First-principles data

Q: What does r²SCAN give for Y3CuAl5 (space group P-62m)?
A: The minimum Cu–Al interatomic distance is 2.71 Å, the shortest Al–Al distance is 2.74 Å and the minimum Y–Cu interatomic distance is 2.86 Å.

Task: estimate the r²SCAN result for Zr3FeGe3 (space group C2/m).
Answer: minimum Fe–Ge interatomic distance 2.34 Å, shortest Ge–Ge distance 2.60 Å and minimum Zr–Ge interatomic distance 2.74 Å

Q: What does r²SCAN give for Co2HfIn (space group Fm-3m)?
A: The ħω_p (intraband, unscreened) is 3.75 eV, the lowest bulk plasmon energy is 14.30 eV, the solar absorptance at zero transmittance is 50 %, the daylight transmission at 10 nm thickness is 25 % and the mean ε2 over 800–2500 nm (interband only, no Drude term) is 18.

Q: What does r²SCAN give for CeNF (space group P4/nmm)?
A: The volume per atom is 15 Å³/atom.

Task: estimate the r²SCAN result for beta-ZnP2 (space group P21/c).
Answer: mean Bader charge on zinc atoms 0.66 e and mean Bader charge on phosphorus atoms -0.33 e

Task: estimate the r2SCAN+rVV10 result for OsSe2Cl12 (space group Fdd2).
Answer: Vzz at the Se nucleus -15.2 ×10²¹ V/m² and Se quadrupolar asymmetry parameter ηQ 0.13

Task: estimate the r²SCAN result for Sc4PdCu3 (space group P4/mmm).
Answer: reflectivity at 450 nm 27 %, reflectivity at 550 nm 39 %, reflectivity at 633 nm 50 % and reflectivity at 650 nm 52 %

Q: What does r²SCAN give for Cr2NiPd6 (space group Fmmm)?
A: The worst-axis ρ0λ is 17.1 ×10⁻¹⁶ Ω m².